At the DFT-PBEsol level, Zr$_{2}$Nb$_{4}$Mn$_{7}$ (R$\bar{3}$m, No. 166) shows a density of 8.49 g/cm^3, a decomposition energy ΔE$_{d}$ (compound minus competing phases) of 22 meV/atom and a density of states at the Fermi energy of 1.27 per eV per atom. As measured, As2O5 (P212121) has a cohesive energy of 4.0329 eV per atom (0 K). As measured, As2O5 (phase not stated) has a density of 4.32 g/cm³ (described as amorphous powder). According to DFT (r2SCAN), As$_{2}$O$_{5}$ (diarsenic pentoxide) (Pnna, No. 52) has a density of 3.92 g/cm^3, a decomposition energy ΔE$_{d}$ (compound minus competing phases) of 29 meV/atom and a cohesive energy of the solid of 3.98 eV atom⁻¹. According to r2SCAN+rVV10, CaMnTiN$_{3}$ (Pnma, No. 62) has a density of 4.73 g/cm^3, a decomposition energy ΔE$_{d}$ (compound minus competing phases) of -4 meV/atom, a cohesive energy of the solid of 5.52 eV atom⁻¹ and a density of states at the Fermi energy of 0.10 per eV per atom. Measurements on W0.6N (alloy, δ_H^IV, P63) find a density of 10.63 g/cm³ (film, X-ray density from approximate composition). According to DFT (r2SCAN), W$_{3}$N$_{5}$ (C2, No. 5) has a density of 9.38 g/cm^3, a decomposition energy ΔE$_{d}$ (compound minus competing phases) of 193 meV/atom and a cohesive energy of the solid of 6.32 eV atom⁻¹. At the DFT (r2SCAN) level, GaSi$_{3}$ (P$\bar{3}$m1, No. 164) (no spin) shows a density of 3.20 g/cm^3, a cohesive energy of the solid of 4.18 eV atom⁻¹ and a density of states at the Fermi energy of 0.074 per eV per atom. According to DFT (r2SCAN), Mn$_{2}$Co$_{3}$ (R$\bar{3}$m, No. 166) has a density of 7.97 g/cm^3, a decomposition energy ΔE$_{d}$ (compound minus competing phases) of 45 meV/atom, a cohesive energy of the solid of 4.25 eV atom⁻¹ and a density of states at the Fermi energy of 0.41 per eV per atom. According to DFT (r2SCAN), Gd$_{2}$IrO$_{5}$ (P2$_{1}$, No. 4) has a density of 9.63 g/cm^3, a decomposition energy ΔE$_{d}$ (compound minus competing phases) of 89 meV/atom and a cohesive energy of the solid of 6.29 eV atom⁻¹. According to DFT (r2SCAN), K$_{2}$LiAs$_{3}$O$_{9}$ (Pn$\bar{3}$, No. 201) has a density of 4.32 g/cm^3, a decomposition energy ΔE$_{d}$ (compound minus competing phases) of 100 meV/atom and a cohesive energy of the solid of 4.05 eV atom⁻¹. At the r2SCAN+rVV10 level, Ru$_{3}$Te$_{5}$ (Cmc2$_{1}$, No. 36) shows a density of 8.78 g/cm^3, a decomposition energy ΔE$_{d}$ (compound minus competing phases) of 51 meV/atom, a cohesive energy of the solid of 4.41 eV atom⁻¹ and a density of states at the Fermi energy of 0.12 per eV per atom. At the r2SCAN+U level, Sr$_{2}$FeAlO$_{5}$ (Ima2, No. 46) shows a density of 4.75 g/cm^3 and a decomposition energy ΔE$_{d}$ (compound minus competing phases) of 3 meV/atom. At the r2SCAN+rVV10 level, AlBSF$_{4}$ (P$\bar{1}$, No. 2) shows a density of 2.52 g/cm^3, a decomposition energy ΔE$_{d}$ (compound minus competing phases) of 45 meV/atom and a cohesive energy of the solid of 5.26 eV atom⁻¹. At the DFT (r2SCAN) level, Co$_{6}$Ag$_{3}$C (Fmmm, No. 69) shows a density of 8.95 g/cm^3, a decomposition energy ΔE$_{d}$ (compound minus competing phases) of 494 meV/atom, a cohesive energy of the solid of 3.96 eV atom⁻¹ and a density of states at the Fermi energy of 0.62 per eV per atom.